Calculated properties

HSE06 predicts that B on Ge's site next to interstitial F in diamond-cubic Ge (Fd-3m) (in its lowest form at each charge) (remark: the pair may not be bound) has a transition level above valence band (0/-2) of 0.68 eV, a pressure coefficient of the transition level's height above the valence band (0/-2) of -35 meV/GPa and a pressure coefficient of the transition level's depth below the conduction band (0/-2) of 87 meV/GPa.

r2SCAN+rVV10 gives wurtzite Al0.67Sc0.33N with Y on 8.33% of the cation sites ((0001) film at +1% biaxial strain, one quasi-random Al28Sc16Y4N48 cell) a mean Born effective charge of N (perpendicular to c) of -2.82 e and a mean Born effective charge of N (along c) of -3.00 e.

ωB97X-D3(BJ) gives the gas-phase reaction HfCpCl3 + SiH(OSiH3)3 → Hf(Si(OSiH3)3)Cl3 + CpH (second reactant: a molecular model of a hydride; surface modeled: silica) (remark: the new group bends back onto the metal, which a surface may not allow) a reaction entropy at 298 K and 1 bar of 4.0 J/(mol K) and a zero-point contribution to the reaction enthalpy of -0.7 kJ/mol.

ωB97M-V//r2SCAN+rVV10 predicts that HfI4 adsorbed on a full inhibitor layer of acetylacetone (enol) (bound by Hacac + OH* → C5H7O2* + H2O; 3.3 per nm²), less one molecule per cell, on amorphous HfO₂ with 6.7 OH per 100 Å² of surface (simulation cell cross-section 1.19 nm²) (remark: not checked against measurements; includes a rearrangement of the surface; one patch of a glass that a learned potential made) has a molecular adsorption energy (negative if bound) of -1.88 eV.

r2SCAN gives an O atom (neighbours Zn at 2.07 Å (which has 4 O), In at 2.10 Å (5 O), In at 2.18 Å (5 O), In at 2.32 Å (4 O); 2.56 Å from the defect) at an O vacancy (charge +1; the missing O was bonded to 2 In, 1 Ga and 1 Zn; nearest metals Zn at 2.2 Å, In at 2.3 Å, In at 2.3 Å, Ga at 2.5 Å and Zn at 3.3 Å) in amorphous InGaZnO₄ (remark: not checked against measurements; a learned potential made the glass; the structure isn't a minimum in HSE06; it may ionize in a larger cell; this form is never the stable one in HSE06) an isotropic ¹⁷O hyperfine coupling of -93.0 MHz, a principal ¹⁷O hyperfine value (smallest in size) of -82.0 MHz, a principal ¹⁷O hyperfine value (middle in size) of -83.0 MHz and a principal ¹⁷O hyperfine value (largest in size) of -113 MHz.

transition-state theory on rev-vdW-DF2//r2SCAN+rVV10 gives the reaction O-[C6H15Si]* + MoCl5 → O-MoCl4* + [C6H15Si]Cl at a full inhibitor layer of butyl(dimethylamino)dimethylsilane (bound by SiMe2(nBu)(NMe2) + H* → SiC6H15* + C2H7N; 2.1 per nm²), less one molecule per cell, on amorphous SiO₂ with 4.1 OH per 100 Å² of surface (at a gas pressure of 10 Pa, in a 1.45 nm² simulation cell) (remark: not checked against measurements; one patch of a glass that a learned potential made; the slab has a lower form; with estimated vibrations) a log10 of the net rate per site in s⁻¹, ignoring competing reactions (250 °C) of -15.1, a log10 of the net rate per site in s⁻¹, ignoring competing reactions (400 °C) of -12.0 and a log10 of the net rate per site in s⁻¹, ignoring competing reactions (550 °C) of -10.0.

HSE06 predicts that a vacancy–hydrogen defect pair (Va_N–Hᵢ) in wurtzite AlN (P6₃mc) (charge -1, spin 1/2, about C1 symmetry, nucleus: H with 2 Al at 1.64 to 1.65 Å, part of the defect, 3.28 Å from the atom with the most spin) has a principal ¹H hyperfine value (smallest in size) of 0.08 MHz, a principal ¹H hyperfine value (middle in size) of -0.82 MHz and a principal ¹H hyperfine value (largest in size) of -9.19 MHz.

HSE06 gives an oxygen vacancy in a stack of a-HfO₂ between two TiN(001) electrodes (amorphous HfO₂ region, 4.3 Å away from the last atomic plane of the electrode at interface 1, bonded to 2×Hf, 8.6×10¹³ cm⁻²) (remark: one site in one model; only metastable here; only its sign was checked against measurements) a shift of the electron barrier (positive if the effective work function rises) of -0.04 eV.